crystal, symmetry, case, theory, remark, result
low-density a-InGaZnO₄ (ρ = 5.53 g/cm³), -, "O atom (bonded to 3 In and 1 Zn; 3.72 Å from the defect) at interstitial H (charge -1; as a hydroxyl; nearest metals Ga at 2.3 Å, Zn at 2.6 Å, In at 2.8 Å, In at 2.8 Å and Zn at 2.9 Å)", HSE06 on r2SCAN geometries, "such values missed their lab check; a learned potential made the glass; it may ionize in a larger cell; metals trap two of the electrons, and in HSE06 such forms are almost never as stable as charge +1; includes a lasting rearrangement of the glass", quadrupole coupling C_Q of ¹⁷O -2.39 MHz
a-SiO₂ with an OH site density of 4.1 sites/nm², -, "reaction O-H* + Ru(tmm)(CO)3 → O-Ru(CO)3(tmm·H)* (Ru(tmm)(CO)3 = tricarbonyl(trimethylenemethane)ruthenium) at a full inhibitor layer of pivalic acid (bound by tBuCOOH + OH* → C5H9O2* + H2O; 2.8 per nm²), less one molecule per cell,, 1.45 nm² cell", HSE06-D3(BJ)//r2SCAN+rVV10, not checked against measurements; an unconfirmed saddle; one patch of a glass that a learned potential made; the slab has a lower form, "transition-state energy (relative to the separated reactants) 0.97 eV; activation barrier (from the adsorbed state) 1.72 eV; shift of the transition-state energy by the inhibitor (inhibited less uninhibited surface, each at its best site) 0.85 eV"
monoclinic HfO2, P21/c, "Re on Hf's site, net spin 1 μB at charge -4 and 0 μB at charge -5", HSE06 + one-dimensional multiphonon theory, "an unsure charge correction; the repulsion is overstated; such values missed their lab check badly, and real capture can be far faster", direct multiphonon capture cross-section at 300 K (electron capture at charge -4) 9.5e-22 cm²; direct multiphonon capture cross-section at 150 K (electron capture at charge -4) 1e-23 cm²; direct multiphonon capture cross-section at 450 K (electron capture at charge -4) 7.6e-21 cm²; direct multiphonon capture coefficient at 300 K (electron capture at charge -4) 8.9e-15 cm³/s; activation energy of the capture cross-section near 300 K (electron capture at charge -4) 0.15 eV
4H-carborundum, -, "vacancy–Cl defect pair (VSi–ClC), 4H polytype, charge 0, spin 1/2, on the hexagonal site of C and the quasi-cubic site of Si, about C1 symmetry, nucleus: Si with 4 C at 1.83 to 1.90 Å, 1.83 Å from the atom with the most spin", HSE06, the isotropic part lacks core polarization, principal ²⁹Si hyperfine value (smallest in size) 31.9 MHz; principal ²⁹Si hyperfine value (middle in size) 33.3 MHz; principal ²⁹Si hyperfine value (largest in size) 35.5 MHz
(101̄2)[12̄10] symmetric tilt grain boundary of hcp Ru, -, -, r²SCAN, this method missed its lab check, grain boundary energy 0.97 J/m²; excess volume per area 0.09 Å
CNH* → CN* + H* on Mo(111), -, -, rev-vdW-DF2, -, N-H distance in the transition state (breaking bond) 1.32 Å; magnitude of the transition state's imaginary frequency (rigid slab) 1243 cm-1; net Bader charge on the adsorbate in the transition state -1.56 e; zero-point correction to the forward barrier -0.17 eV
clean Si(001)-2×1, -, "band of the wag of NH2 bonded to Si (one mode per cell) at the reacting site after the step NH3(g) → NH2* + H* (at the two atoms of one dimer (bare Si and bare Si)), 2.4 nm² cell", r2SCAN+rVV10, the product may have lower forms, harmonic wavenumber 366 cm-1
"Ga-substituted In₂O₃ (Ia-3, 1.56% of In atoms replaced, dopant density 4.8×10²⁰ cm⁻³)", -, "periodic array of neutral dopants, site beside 6 O, at the undoped r2SCAN lattice, a competing form, moved to the site beside 6 O, site symmetry 2", r²SCAN, not checked against measurements, energy relative to the preferred form with site symmetry -3 0.10 eV; mean nearest-neighbor distance of Ga 2.068 Å; shortest nearest-neighbor distance of Ga 2.000 Å; longest nearest-neighbor distance of Ga 2.130 Å; displacement of Ga from the lattice site 0.01 Å